DFT results

oxygen vacancy near the a-SiO2/a-InGaZnO4 interface (model 2) (a-InGaZnO4 side of interface 1, d = 3.2 Å) was studied in HISS (remark: one site in one model; one charge is only metastable; the defect moves or rebonds away from this site; an unsure charge correction; a lower structure may be missing; the same calculation in HSE06 missed its lab check), where its +2/+1 trap level above the valence band edge of amorphous InGaZnO4 equals 4.63 eV.
near-interface N_O in an a-Al2O3/a-InGaZnO4 stack (3-coordinated site (all Al) in amorphous Al2O3, 1.4 Å away from interface 2) was studied in TASK (remark: one site in one model; the same calculation in HSE06 missed its lab check), where its 0/-1 trap level above the valence band edge of amorphous InGaZnO4 equals 1.27 eV.
a vacant O site with 2 neighboring Hf exchanged for 2 Al near the boundary between an amorphous HfO2 film and the underlying amorphous InGaZnO4 (a-HfO2 side of interface 1, d = 5.7 Å) was studied in HSE06 (remark: one site in one model; a metastable level; the defect moves or rebonds away from this site; includes a wider rearrangement of the stack; involves a charge at which the stack's own anions bond to each other; this method missed its lab check), where its +3/+2 trap level above the valence band edge of amorphous InGaZnO4 equals 1.95 eV.